DFT results

Formula & Symmetry & System & Method & Remark & Result \\
\hline
Al₇BN₈ & Cm, No. 8 & B-site Mo, alloy with an ordered atomic arrangement & HSE06 hybrid DFT & a charge may not be stable; the carriers may be the host's own & lowest stable charge -3 e \\
4H-SiC:P (P63mc, [P] = 1.0×10²¹ cm⁻³, 2.08% of Si sites) & - & ordered neutral k-site dopants, 4 C neighbors, undoped-host lattice (r2SCAN), site sym. 3m, w/o SOC & r2SCAN meta-GGA & not checked against measurements; another form is close in energy, and other methods may prefer it & band velocity relative to the undoped band's (corrected for the array's band folding, at the Fermi surface) 0.97; spectral weight kept by the unfolded band (at the Fermi surface) 98 %; share of the band on P (at the Fermi surface) 3.8 %; share of the band on the replaced atom before doping (at the Fermi surface) 1.2 % \\
disordered RuO2 layer on Ru(0001), with 3.8 OH per nm² (a model of ruthenium's native oxide) & - & MoOCl4 adsorbed, 1.57 nm² cell & r2SCAN+rVV10 & includes a rearrangement of the surface; its electronic state is in doubt; one patch of a glass that a learned potential made & change in the cell's dipole moment on adsorption (positive if its positive end points outward) -0.56 e Å; change in work function on adsorption 0.65 eV \\
gaseous ZrCl3(OMe) & - & name: trichloro(methoxo)zirconium & binary-encounter-Bethe (BEB) theory on Hartree-Fock orbitals with an ωB97M-V threshold & not checked against measurements; Hartree-Fock's electronic state may differ from DFT's & total electron-impact ionization cross section at 12 eV 0.0720 Å²; total electron-impact ionization cross section at 15 eV 1.50 Å²; total electron-impact ionization cross section at 20 eV 5.37 Å²; total electron-impact ionization cross section at 30 eV 10.7 Å²; total electron-impact ionization cross section at 50 eV 15.3 Å²; total electron-impact ionization cross section at 70 eV 16.4 Å² \\
reaction RuCp(CO)2* → Ru(CO)2* + (Cp)* on Ru(0001) & - & - & rev-vdW-DF2 & a much lower path may exist; DFT didn't follow the whole path & Ru-C distance in the transition state (breaking bond) 2.17 Å; magnitude of the transition state's imaginary frequency (rigid slab) 119 cm-1; net Bader charge on the adsorbate in the transition state -0.44 e; zero-point correction to the forward barrier -0.10 eV \\
α-cristobalite SiO₂(101) with 4.9 NH₂/nm² & - & reaction N-H* + HfCl4 → N-HfCl3* + HCl (first ligand exchange), in-plane supercell area 1.63 nm² & r2SCAN+rVV10 & the surface is metastable, as it has a lower form & Bader charge of the reacting H atom at the transition state 0.43 e; Bader charge of the reacting Hf atom at the transition state 2.52 e; Bader charge of the reacting Cl atom at the transition state -0.60 e \\
freestanding AlN thin film with (112̄0) orientation and 10 cation layers derived from the wurtzite structure (P63mc) & - & double-sided H₂O adsorption, 3 per side per 27 Å² cell & PBEsol on r2SCAN+rVV10 geometries & the same calculation in r2SCAN+rVV10 missed its lab check & surface energy (mean of both faces, relative to the crystal and free H2O at 0 K) -2.17 J/m²; energy change from the bare film (per H2O taken up, negative if favorable) -2.561 eV \\
hydroxylated rutile SnO2(110), with 4.7 terminal OH and 4.7 bridging OH per nm² & - & surface O atom (bonded to 3 Sn; 3.3 Å below the surface's top heavy atom; one of 6 alike) & r2SCAN ΔSCF on r2SCAN+rVV10 geometries & its lab check passed, but had no case like this & core-level O 1s binding energy (from the vacuum level, calibrated to one measured line) 536.24 eV; core-level O 1s binding-energy shift (relative to the substrate's own line) 0.24 eV; initial-state part of the O 1s shift (relative to the substrate's own line) 0.11 eV; final-state (screening) part of the O 1s shift (relative to the substrate's own line) 0.13 eV \\
clean tungsten (110) surface & - & reaction SiH2(NEt2)2 → SiH(NEt2)2* + H* (SiH2(NEt2)2 = bis(diethylamino)silane), surface cell area 1.13 nm², p = 10 Pa & transition-state theory on r2SCAN+rVV10 & this method missed its lab check on sticking probabilities; crowded by its periodic images & Arrhenius activation energy of the reaction from the adsorbed state (250 °C) 0.08 eV; log10 of the prefactor of the reaction from the adsorbed state in s⁻¹ (250 °C) 13.4; log10 of the rate constant of the reaction from the adsorbed state in s⁻¹ (250 °C) 12.6 \\
amorphous Ga-Zn oxide (Ga:Zn = 5:1) & - & O atom (bonded to 3 Ga and 1 Zn; 3.27 Å from the defect) at interstitial H (charge -1; as H on metal; nearest metals Ga at 1.6 Å, Ga at 2.4 Å, Ga at 2.9 Å, Ga at 3.0 Å and Zn at 3.1 Å) & r2SCAN meta-GGA & not checked against measurements; a learned potential made the glass; usually not the lowest form at this charge; without the cell's charged background, about 0.2 eV higher per unit of positive charge; with the core hole its sign may differ & initial-state O 1s binding-energy shift (relative to its element's mean in the defect-free film) 0.84 eV; initial-state O 1s binding-energy shift (relative to the same atom without the defect) 0.12 eV \\
interstitially incorporated W in amorphous W₃₆Si₁₄N₅₀ & - & relaxed from the largest voids, site-averaged & r2SCAN meta-GGA & a learned potential made the glass & Bader charge of W (at rest) 1.73 e; Bader volume of W (at rest) 13.4 Å³; magnetic moment of W (at rest) 0.0 μB; distance from W to its nearest atom (at rest) 1.97 Å \\
CN on γ-phase TiAl(110) with Al termination & - & slab cell with a surface area of 1.37 nm² & optB88-vdW//rev-vdW-DF2 & not checked against measurements; the surface itself rearranges; lies above a mixture of thinner and denser layers in rev-vdW-DF2; may be far too high, as forms that rebuild the surface were set aside & mean formation energy per adsorbate (11.7 per nm², against CH4(g), NH3(g) and H2(g)) 1.41 eV \\